DFT results

Within HISS, the cubic CsVCl₆(110) surface (F4̄3m) (7.1 Å thin film) is found to have a calculated band gap of 2.7 eV. RuCrP2 (Pmc21) was studied in HSE06, where its calculated band gap equals 0.0 eV. Within r2SCAN+rVV10, the (110) surface of SrCaPtAu (F-43m) (5.1 Å film) is found to have a calculated band gap of 0.0 eV. Within HSE06, the orthorhombic Pd₆AuZn₂(001) surface (Fmmm) (12.0 Å thin film) is found to have a calculated band gap of 0.0 eV.